Simulation summary

potassium aluminum telluride (KAlTe2) (I4/mcm, No. 140) was studied in DFT (r2SCAN), where its ρ_calc equals 4.08 g cm⁻³, its E_compound − E_competing phases equals -68 meV atom⁻¹ and its atomization energy per atom equals 3.21 eV per atom.
intermetallic RhCuZn2 (P4/mmm, No. 123) was studied in DFT (r2SCAN), where its ρ_calc equals 9.56 g cm⁻³, its atomization energy per atom equals 3.37 eV per atom and its density of states at the Fermi level equals 0.286 per eV per atom.